DFT results

[r²SCAN] c-Si, Cr interstitial defect next to a substitutional Ga atom (Cr(i)–Ga(Si)), net spin 4 μB at charge +1 and 5 μB at charge 0 (remark: such energies were too low in their lab check): vertical emission energy for radiative electron capture at charge state +1 = 0.61 eV, vertical electron photoionization energy of the defect in charge state 0 = 0.71 eV, vertical emission energy for radiative hole capture at charge state 0 = 0.06 eV, vertical optical ionization energy, hole to the valence band, initial charge state +1 = 0.17 eV
[DD-r²SCAN] zinc blende ZnSe (F-43m), P incorporated on the Se sublattice (PSe), net spin 1 μB at charge 0 and 0 μB at charge -1 (remark: such values missed their lab check): vertical emission energy for radiative electron capture at charge state 0 = 1.88 eV, vertical optical ionization energy, hole to the valence band, initial charge state 0 = 0.93 eV
[r²SCAN] HfZrO4 (Pc), Ta on Hf's site next to interstitial H, net spin 1 μB at charge -1 and 0 μB at charge -2, in a metastable form at charge -2 (remark: the host also self-traps holes; such energies were too low in their lab check): vertical emission energy for radiative hole capture at charge state -2 = 3.13 eV
[HSE] β-Ga2O3 (C2/m), K incorporated on the Ga sublattice (KGa), on the Ga site with 6 O neighbours at a mean 2.00 Å, net spin 1 μB at charge +1 and 0 μB at charge 0 (remark: the same atoms are lower as another defect; such energies were too low in their lab check): vertical emission energy for radiative electron capture at charge state +1 = 1.83 eV, vertical electron photoionization energy of the defect in charge state 0 = 4.19 eV
[DD-r²SCAN] wurtzite AlN (P63mc), B on Al's site next to a vacancy of N, net spin 0 μB at charge +3 and 1 μB at charge +2 (remark: such values missed their lab check): vertical emission energy for radiative electron capture at charge state +3 = 3.49 eV, vertical electron photoionization energy of the defect in charge state +2 = 6.21 eV, vertical emission energy for radiative hole capture at charge state +2 = 0.44 eV, vertical optical ionization energy, hole to the valence band, initial charge state +3 = 3.16 eV
[DD-r²SCAN] rhombohedral LaAlO3 (R-3c), Ni on Al's site, net spin 0 μB at charge +1 and 1 μB at charge 0 (remark: such values missed their lab check): vertical emission energy for radiative electron capture at charge state +1 = 3.50 eV, vertical electron photoionization energy of the defect in charge state 0 = 5.93 eV, vertical emission energy for radiative hole capture at charge state 0 = 0.31 eV, vertical optical ionization energy, hole to the valence band, initial charge state +1 = 2.74 eV
[r²SCAN] monoclinic HfO2 (P21/c), N on O's site next to a vacancy of O, on the O site with 4 Hf neighbours at a mean 2.20 Å and the O site with 4 Hf neighbours at a mean 2.20 Å, net spin 0 μB at charge -1 and 1 μB at charge -2, in a metastable form at charge -2 (remark: the pair isn't bound at some charges; one charge would lose its carrier to a band; the host also self-traps holes; such energies were too low in their lab check): vertical emission energy for radiative hole capture at charge state -2 = 4.08 eV
[HISS] cubic diamond (C), substitutional Cl atom (ClC), net spin 2 μB at charge +1 and 3 μB at charge 0 (remark: the spin is unsure; such values missed their lab check): vertical emission energy for radiative electron capture at charge state +1 = 2.00 eV, vertical electron photoionization energy of the defect in charge state 0 = 3.70 eV, vertical emission energy for radiative hole capture at charge state 0 = 2.32 eV, vertical optical ionization energy, hole to the valence band, initial charge state +1 = 4.01 eV
[HISS] wurtzite ZnO (P63mc), In on Zn's site next to a vacancy of O, net spin 1 μB at charge +2 and 0 μB at charge +1 (remark: one charge is never the lowest (negative U); the pair isn't bound at some charges; such values missed their lab check): vertical emission energy for radiative electron capture at charge state +2 = 1.27 eV, vertical electron photoionization energy of the defect in charge state +1 = 3.41 eV, vertical emission energy for radiative hole capture at charge state +1 = 0.06 eV, vertical optical ionization energy, hole to the valence band, initial charge state +2 = 2.19 eV